When the F-decorated bcc Mo Σ3(110) twist GB (most stable interstitial site, one solute atom per 0.84 nm²) is calculated with DFT (r2SCAN) (remark: this method missed its lab check), the ΔE_seg (bulk Mo substitutional reference, negative = exothermic segregation) is -0.83 eV.